Simulation summary

[B3LYP-D4/C-PCM] the aqueous cleavage of the Hf-O bond of Hf(OH)3-OHf(OH)3 (a cluster model of HfO2) by oxalic acid, 3 further explicit waters, etchant at 1 mol/L, a path on which the metal first binds the new group (remark: this method missed its lab check; the metal has fewer neighbors than in many solids, so may react far more easily than its film; the metal may hold too few waters; ωB97M-V's barriers on metals are below measured ones; forms with a further bridge, which can be much lower, were left out): Gibbs free energy increase at 25 °C between the two points that define the ωB97M-V barrier = 60.7 kJ/mol
[DD-PBE0 on r²SCAN geometries] Mo_i in amorphous MgAl2O4, charge state +3, E_F at midgap, averaged over the lowest-energy site of each cell (remark: not checked against measurements; a learned potential made the glass): insertion energy relative to an isolated Mo atom = -3.78 eV
[harmonic transition-state theory on RPBE//rev-vdW-DF2] the reaction Rh(CH2CHCH2)2* + O* → Rh(CH2CHCH2)* + CH2CH(CH2)O* on Rh(100) (remark: only an estimate, as no saddle converged): log10 of the site-normalized forward rate constant in s⁻¹ at unit coverages, 200 °C = 0.4, log10 of the site-normalized forward rate constant in s⁻¹ at unit coverages, 300 °C = 2.4, log10 of the site-normalized forward rate constant in s⁻¹ at unit coverages, 400 °C = 3.9, log₁₀(k_−1/s⁻¹), reverse step, per site with θ = 1 for each reacting adsorbate, T = 300 °C = 8.0
[optB86b-vdW] bilayer of boron phosphide on WSSe (Se-W-S from the bottom) in AbA Ab stacking, stacking listed bottom to top, anions in uppercase, layers strained to a common in-plane lattice constant (remark: not checked against measurements): Δφ (electrostatic potential in vacuum, above minus below) = -654.7 mV
[r²SCAN] cubic diamond (carbon), Ge–N defect pair (Ge_C–N_C), charge state -1, Cs symmetry: mean N–C distance (defect N to 2 C neighbours) = 1.374 Å, total magnetic moment (spin contribution) = 0 μ_B
[r²SCAN] amorphous 1:4:1 indium-gallium-zinc oxide, O atom (bonded to 1 In, 1 Ga and 1 Zn; 3.58 Å from the defect) (the lower in shift of 2 such) at an O vacancy (charge +2; the missing O was bonded to 2 Ga and 1 Zn; nearest metals Zn at 2.0 Å, Ga at 2.3 Å, Ga at 2.6 Å, In at 3.0 Å and Ga at 3.7 Å) (remark: not checked against measurements; a learned potential made the glass; includes a lasting rearrangement of the glass; without the cell's charged background, about 0.2 eV higher per unit of positive charge; with the core hole its sign may differ): initial-state contribution to the O 1s binding energy shift from the average over O atoms in the defect-free film = -0.36 eV, O 1s binding energy shift without final-state effects, relative to the same atom in the absence of the defect = -0.04 eV
[r²SCAN+rVV10] amorphous LaAlO3 network, one N2 molecule, most stable site in a single supercell, center 2.5 Å from the nearest unperturbed host atom, shortest guest–host distance d(N–O) = 2.54 Å, static (remark: a learned potential made the glass): harmonic vibrational frequency of the guest's highest mode with the glass atoms frozen = 2460 cm⁻¹, guest harm. vib. freq. (2nd highest, glass fixed) = 250 cm⁻¹, harmonic vibrational frequency of the guest's 3rd highest mode with the glass atoms frozen = 210 cm⁻¹, guest harm. vib. freq. (4th highest, glass fixed) = 190 cm⁻¹, guest harm. vib. freq. (5th highest, glass fixed) = 170 cm⁻¹, guest harm. vib. freq. (6th highest, glass fixed) = 110 cm⁻¹
[transition-state theory on RPBE//r²SCAN+rVV10] Ge(111) with one H bonded to every outermost Ge atom, etch step (*Ge)3Ge(CH3) + HCl(g) → (*Ge)2GeCl(CH3) + *GeH (HCl breaking the Ge-Ge back bond), surface unit cell of 1.25 nm² (remark: r2SCAN+rVV10 missed its lab check on barriers; a lower path may exist): log10 of the gas-surface reaction rate per open site in s⁻¹ at 1 Torr and 25 °C, gas phase as the initial state = -32.0, log10 of the gas-surface reaction rate per open site in s⁻¹ at 1 Torr and 250 °C, gas phase as the initial state = -17.1, log10 of the gas-surface reaction rate per open site in s⁻¹ at 1 Torr and 600 °C, gas phase as the initial state = -9.0
[HSE06 on r²SCAN geometries] amorphous In-Ga-Zn oxide (In:Ga:Zn = 1:1:2), Zn atom (bonded to 4 O at 1.94 to 2.20 Å), defect-free, quenched sample 7 (remark: such values missed their lab check; a learned potential made the glass): C_Q(⁶⁷Zn) = 30.3 MHz
[r²SCAN] B interstitial at the (103)[010] symmetric tilt GB in C11b MoSi2, ground-state interstitial site, Γ = 1/0.99 atoms/nm² (remark: not checked against measurements): segregation energy, E_seg, with the solute at an interstitial site in bulk MoSi2 as reference (negative for attraction) = -0.52 eV
[HSE06] rhombohedral YOF [R-3m], interstitial Pt (remark: a lower state may be missing; spin-orbit coupling matters here, and is left out; less sure for a partly filled d or f shell; the host's gap may be too narrow; this method missed its lab check): (4+/2+) level relative to the valence band maximum = 1.76 eV, (4+/2+) level's depth below the conduction band minimum = 4.88 eV, (2+/0) level relative to the valence band maximum = 3.11 eV, (2+/0) level's depth below the conduction band minimum = 3.53 eV
[r²SCAN+rVV10] short-circuited TiN(111)/wz-Al0.67Sc0.33N(0001)/TiN(111) heterostructure with each electrode terminated by its Ti plane, 8 cation planes thick, ordered alloy with zigzag chains of the rarer cation, rock-salt TiN strained to fit the film, abrupt single-domain model, with Sc in place of all the outermost cations at its top interface, polarized toward the top interface (remark: not checked against measurements; the electrode is strained by up to 5.6%): film-center-to-bulk ratio of out-of-plane polarization = 103 %
[PBEsol at r²SCAN's lattice] wurtzite GaN [P63mc], Fe on Ga's site next to interstitial Li, charge 0, Cs symmetry, local vibrational mode: the 3rd highest of 6, in a phonon gap (remark: its lab check passed, but had no case like this): harmonic wavenumber = 487 cm⁻¹
[HISS] vacant N site with H introduced at the defect near the boundary between Si3N4 and (001)-oriented Si, d_int = 3.7 Å (in a-Si3N4, from interface #1) (remark: one site in one model; not checked against measurements): E_b(H) at constant q = 0 (vs. free H atom, E_b > 0 means bound) = 3.26 eV, E_b(H) at constant q = -1 (vs. free H atom, E_b > 0 means bound) = 1.41 eV, H binding energy with respect to the isolated atom, Fermi energy at the centre of the Si band gap (positive if binding is favourable) = 3.17 eV, energy gained on binding a free hydrogen atom when the Fermi level lies at the conduction band minimum of silicon = 2.84 eV
[r²SCAN on HSE06 geometries] theta-aluminum oxide, vacancy–H defect pair (V_O–H_i), charge 0, spin 1/2, on the O site with 3 Al at a mean 1.79 Å, about Cs symmetry, nucleus: O with 4 Al at 1.80 to 2.01 Å, 3.43 Å from the atom with the most spin, mean of 2 alike (remark: this charge is never the stable one): ¹⁷O quadrupole coupling constant = -1.09 MHz, ∫(ρ↑ − ρ↓) dV over the atom's Voronoi cell = 0.013 electrons
[rev-vdW-DF2] bare tetragonal W2N(001), of the β-Mo2N type, ordered monolayer of the amine C12H27N (R-NH2 → RNH2*, R = dodecyl), 3.64 × 10¹⁴ molecules/cm², 2 per cell (remark: not checked against measurements; the uncoated surface has a lower, rebuilt form): reaction energy per molecule relative to the uncoated surface and gas-phase molecules (negative = favorable) = -2.33 eV, area-normalized reaction energy with respect to the uncoated substrate and the vapor (negative values favorable) = -8.5 eV/nm²
[r²SCAN] Ti [P63/mmc], interstitial Ni (remark: not checked against measurements): heat of solution of Ni from bulk nickel = 1.20 eV
[r²SCAN on r²SCAN+rVV10 geometries] hydrogen-free a-SiOC containing 9 at.% carbon (Si42C10O64 cell), reaction Si-C + H2S → Si-SH + H-C of one molecule with one Si-C bond, site: 1.97 Å Si–C bond selected for low product energy, Si coordinated by 3 O and 1 C, leaving C by 4 Si, angles to the bond 100°, 110° and 111° (remark: not checked against measurements; the glass is a bond-switching model): encounter complex energy relative to the infinitely separated molecule and glass = -0.15 eV
[r²SCAN] rutile (titania), Mg–H defect pair (Mg_Ti–H_i), charge -1, C1 symmetry, local vibrational mode: the highest of 2, mainly a stretch of O-H (remark: the perfect host has unstable modes in r2SCAN): kinetic energy distribution (KED) fraction for the H atom in the defect = 0.94, mode kinetic energy fraction on O at 0.97 Å from the defect's H = 0.06, angle between the c axis and the displacement of the defect H atom = 89 °
[r²SCAN] vacancy diffusion on the O sublattice along the (100) twin boundary of monoclinic ZrO2, q = +2 e (remark: this method missed its lab check; no finite-size charge correction): [010] migration barrier = 0.84 eV, [001] migration barrier = 0.69 eV, migration barrier along the easiest direction, referenced to bulk = -0.01 eV
[HSE06 ΔSCF on r²SCAN geometries] amorphous 2:1:1 indium-gallium-zinc oxide, metal atom (of those within 4 Å) whose 1s level changes most at an O vacancy (charge +2) (remark: not checked against measurements; a learned potential made the glass; some sites include a lasting rearrangement of the glass): 1σ scatter in ΔE_B(In 3d) over 17 sites where the atom is In = 0.40 eV
[LDA on r²SCAN+rVV10 geometries] a free-standing (001) film of 6 cation layers cut from antipolar orthorhombic (Pbca) HfO2, indexed on a 10.0 × 5.2 × 5.0 Å cell, bare, doped with 2 N for O and 1 O vacancy per 52 Å² cell, dopants in the middle layers (remark: not checked against measurements; includes a rearrangement of a face): N dopant formation energy with NH3 as the source and H2O as the sink = 3.143 eV per N, absolute change in vacuum-level offset upon doping = 2.12 eV
[HSE06] Si vacancy near the SiO2 interface with fully relaxed (001)-oriented Si0.5Ge0.5, 1.8 Å into the Si0.5Ge0.5 from interface 2, at a site bonded to 1 Ge + 1 O + 2 Si (remark: one site in one model): M_tot (spin) for charge state -2 = 0.00 μ_B, shortest interatomic distance across the vacant site, O-Si, for charge state q = -2 = 1.70 Å
[DD-PBE0 on HSE06 geometries] wurtzite AlN [P63mc], Ca on Al's site next to Zr on Al's site, charge +1, spin 1/2, about C1 symmetry, nucleus: Al with 4 N at 1.85 to 1.90 Å, 1.9 Å from the atom with the most spin, the higher in isotropic coupling's size of 2 such (remark: the isotropic part lacks core polarization): isotropic hyperfine parameter a for ²⁷Al = -28.4 MHz, ²⁷Al anisotropic hyperfine constant b (A∥ = a + 2b) = 0.83 MHz
[ωB97M-V/SMD//B3LYP-D4] splitting of the Si–Si bond of the SiGe model cluster SiF3-Si(GeH3)3 in water with OH⁻ as the etching species, 3 extra explicit H2O, [etchant] = 1 M, associative alternative to the lowest pathway found (remark: this method missed its lab check): Gibbs energy of activation at 25 °C taken as the largest increase from the reactants or any preceding minimum = 53.7 kJ/mol
[LAK on r²SCAN geometries] I-doped CdTe (F-43m, 4.5×10²⁰ cm⁻³, 3.12% of Te sites substituted), periodically arranged neutral impurities, cell dimensions from r2SCAN+rVV10 for the undoped crystal, no spin-orbit interaction (remark: the same calculation in HSE06 missed its lab check): calculated bandgap shift upon doping, measured between the host-like band edges = 0.002 eV
[HSE06 on r²SCAN geometries] amorphous In-Ga oxide (In:Ga = 1:1), O atom (bonded to 2 In and 2 Ga at 1.99 to 2.23 Å), defect-free, quenched sample 7 (remark: such values missed their lab check; a learned potential made the glass): ¹⁷O QCC (C_Q) = 2.18 MHz
[PBEsol ΔSCF on r²SCAN+rVV10 geometries] clean W(110), surface W atom (bonded to 10 W, and to N and Zr of the adsorbate; 0.1 Å above the adsorbate-free surface's top heavy atom) beside intact adsorbed ZrCp(NMe2)3, surface concentration Γ = 0.88 nm⁻² (remark: its lab check passed, but had no case like this; partly dissociated, with a bond stretched by over 18%): W 4f7/2 core-level binding energy (CLBE, Fermi-level reference, aligned to one measured peak) = 31.18 eV, XPS chemical shift of W 4f7/2 from the substrate component = -0.22 eV
[PW6B95-D3(BJ)//ωB97X-D3(BJ)] product complex of the gas-phase ligand exchange Co(Me-amd)2 + SiH2Cl2 → Co(Me-amd)Cl + SiH2ClN(C(CH3)(NCH3))(CH3), quartet; Me-amd: N,N'-dimethylacetamidinate (remark: not checked against measurements): ΔH(298 K) relative to separated reactants = -102.9 kJ/mol
[r²SCAN molecular dynamics] Si(100)-(2×1), with one H on each dimer atom, then modified (H replaced by Br: 1.7 per nm²), recoil ejection of SiBr from the surface, kick along the outward normal to the group SiBr as a whole, which has 3 Si-Si bonds to the surface and whose Si lies 2.08 Å below the highest atom, 1.18 nm² cell at 0 K, one trajectory after a recoil of 19.06 eV, the departing fragment being the kicked atoms with any ligands that hung on them, less any that have broken away: normal kinetic energy of the departing fragment at 72.09 fs = 9.52 eV, normal kinetic energy of the departing fragment at 85.89 fs = 8.70 eV, normal kinetic energy of the departing fragment at 98.18 fs = 8.12 eV
[TASK] interstitial H near the a-ZrO2/a-Al2O3 interface, 0.3 Å from interface 2 in a-Al2O3, bonded to 1 O for q = +1 and to 2 Zr for q = -1 (remark: one site in one model; a metastable level in HSE06; the H stays a proton, with its electrons on the stack's own atoms; its depth differs with its charge; the same calculation in HSE06 missed its lab check): (+1/0) charge transition level above the VBM of amorphous ZrO2 = 4.52 eV
[PBEsol ΔSCF on r²SCAN geometries] HfZrO4 [Pc], N on O's site next to Ti on Hf's site, polar orthorhombic phase, Hf and Zr in alternate (001) planes, charge -1, on the O site with 2 Hf at 2.12 to 2.24 Å and 2 Zr at 2.15 to 2.26 Å, atom: N with 1 Ti at 1.90 Å, 2 Zr at 2.15 to 2.26 Å and 1 Hf at 2.23 Å, part of the defect (remark: such values missed their lab check): N 1s BE shift referenced to the nitrogen-on-oxygen defect with charge -1 = 0.27 eV